LaAuSbBi [Pmm2]; PBEsol; mean atomic volume 26 Å³/atom
BaHOCl [P63mc]; optPBE-vdW; mean atomic volume 22 Å³/atom